Within GGA-PBEsol, tetragonal Ca2 Cr1 O4 (#139) (+3% biaxial strain in the (001) plane) is found to have a magnetization M of 0.3 Bohr magnetons per atom.
trigonal As1 Ga3 P2 (#156) was studied in HSE (remark: doubtful: the step to a band edge, which was taken from another method's bands, may not hold here), where its computed band gap equals 2.0 eV.
A 2D form of Pb1 Se2 Sn1 Te1 was studied in rev-vdW-DF2, where its enthalpy of formation equals -0.2 eV atom⁻¹.
Within vdW-DF-cx, trigonal Br2 Ca1 H12 O6 (#150) (+1% uniaxial strain along [0001], other dimensions held) is found to have a direction-averaged hole mass mh (harmonic mean) of 1.335 m_e.
Within r²SCAN, Ta5NbN6 (Cm) (-0.5% biaxial strain in the (010) plane) is found to have a cell parameter a of 10.38 angstrom, a unit cell dimension b of 5.837 angstrom, a lattice parameter c of 5.189 angstrom, a density ρ of 13.20 g/cm3, a mean NN distance of 2.077 angstrom and a minimum distance from Ta to its nearest neighbors of 2.034 angstrom.
Within GW (G₀W₀@PBE), tetragonal Hf1 O8 Ti2 Zr1 (#82) is found to have a computed direct band gap of 5.047 eV.
Within LDA, LiSrZrNbO6 (F-43m) is found to have a me* of 0.46 m_e.
InAlNSb (P3m1) was studied in MS2 (remark: doubtful), where its Fermi velocity averaged over the Fermi surface equals 4.813 10⁵ m/s.
cubic WO3 (+1.5% biaxial strain in the (110) plane) was studied in GGA-PBE (remark: doubtful), where its me* equals 0.24 m_e. When unstrained WO3 (P21/c) is measured, the electron mass is 0.9 m_e (298 K, approximate value).
orthorhombic Hf1 O6 Sr2 Zr1 (#53) was studied in GGA-PBEsol, where its enthalpy of formation equals -3.5 eV atom⁻¹.
Within GGA-PBEsol, Cs2PbGeI6 (Fm-3m) is found to have an elastic stiffness constant C44 of 5.20 GPa, a Poisson's ratio νH in the Hill approximation of 0.292, a polycrystalline longitudinal sound velocity of 2.543 km/s, a polycrystalline shear wave velocity of 1.378 km/s and a θD^el of 129.6 K.
tetragonal Cu2 P1 S2 Sc1 (#139) was studied in MACE-MPA-0 (machine-learned potential), where its elastic stiffness constant C44 equals 5.01 GPa and its Poisson's ratio νH in the Hill approximation equals 0.384.